Calculated properties

GeSi$_7$ [#35], pressurized to 1.5 GPa / PET-OMAD-S (machine-learned potential) / lowest optical phonon at the zone centre (negative if imaginary): 91.59 cm⁻¹
lead metastannate [#161] / PBE / formation energy: -1.39 eV per atom
Sn$_2$Si$_3$ [#8], -1% equibiaxial strain in (001) / PBEsol / longest distance from Sn to its first shell of neighbours: 2.793 Å / strain normal to the (001) plane: 0.802 %
iron monoantimonide [#194] / AM05 / density of states within about 0.2 eV of the Fermi level: 1.012 states/eV per atom / mean Fermi velocity: 2.871 10⁵ m/s / spin polarisation near the Fermi level: -45.08 % / largest spin moment on one atom: 1.375 μB